Simulation summary

Within PBEsol, LuInSe2 [R3m, rhombohedral] is found to have a bulk modulus B of 43 GPa.
VCo3Zn2 [P4/mmm] was studied in LDA, where its mean density of states in a window of roughly ±0.2 eV centred on EF equals 0.595 states/eV per atom.
Within r²SCAN, CaMg3Si2 [Pn-3m] is found to have a mean atomic volume of 23.8 Å^3/atom.
Within MACE-MPA-0 (machine-learned potential), W2MnCr3 [Amm2, orthorhombic] is found to have a bulk modulus B of 254 GPa.
Within SCAN, MgSn2S2Se [I4/mmm] is found to have a reciprocal of the direction-averaged inverse hole effective mass of 0.199 m_0.
HfRuRhGa [F-43m, cubic] was studied in r²SCAN, where its ρ equals 12.40 g/cm³, its mean distance to the closest neighbouring atom equals 2.699 Å, its cell length a equals 6.233 Å and its average nearest-neighbor distance at the 8-coordinate Hf site equals 2.699 Å.
Within PBEsol, BaCu2In [Pmma, orthorhombic] is found to have a ΔHf of -0.15 eV/atom.
Within r²SCAN, AlIn3PAsSb2 [Cm, monoclinic] is found to have a ΔHf of -0.28 eV/atom.